Within r²SCAN on HSE06 geometries, Pd on Si's site in zinc-blende SiGe [F-43m] (an ordered alloy, charge -1, spin 1/2, about C1 symmetry, nucleus: Pd with 4 Ge at 2.39 to 2.42 Å, part of the defect and with the most spin) (remark: transition-metal guests' couplings missed their lab check; not the lowest state that a search found; the ground state is unsure; sensitive to the k-mesh; the orbital term is left out, and may be large) is found to have an isotropic ¹⁰⁵Pd hyperfine coupling a of 13.0 MHz and an axial ¹⁰⁵Pd hyperfine coupling b (A∥ = a + 2b) of -19.2 MHz.